With a calculation of effective masses (r2SCAN on HSE06's structure, without spin-orbit coupling), we obtain for wurtzite cadmium(II) sulfide [P6_3mc] a holes' distance to the next band at their edge of 0.00 eV.

With a calculation of effective masses (r2SCAN on HSE06's structure, without spin-orbit coupling), we obtain for In2Te2Se [Cc] a holes' distance to the next band at their edge of 0.00 eV.

Calculations on Cl (elemental chlorine) [Cmce] with a calculation of effective masses (r2SCAN on HSE06's structure, without spin-orbit coupling) yield a holes' distance to the next band at their edge of 0.15 eV.

Calculations on paraelectric strontium bismuth tantalum oxide [I4/mmm] with a calculation of effective masses (r2SCAN on HSE06's structure, without spin-orbit coupling) yield a holes' distance to the next band at their edge of 0.06 eV.

Calculations on zircon-type yttrium(III) phosphate with a calculation of effective masses (r2SCAN on HSE06's structure, without spin-orbit coupling) yield a holes' distance to the next band at their edge of 0.49 eV.

With a calculation of effective masses (r2SCAN on HSE06's structure, without spin-orbit coupling), we obtain for RbInBr4 [Pnna] a holes' distance to the next band at their edge of 0.08 eV.

Calculations on Cd8Te7S [F-43m] with a calculation of effective masses (r2SCAN on HSE06's structure, without spin-orbit coupling) yield a holes' distance to the next band at their edge of 0.00 eV.

With a calculation of effective masses (r2SCAN on HSE06's structure, without spin-orbit coupling), we obtain for Y4Zr3O12 [P-1] a holes' distance to the next band at their edge of 0.19 eV.

With a calculation of effective masses (r2SCAN on HSE06's structure, without spin-orbit coupling), we obtain for ordered In0.25Al0.75N [Cm] a holes' distance to the next band at their edge of 0.20 eV.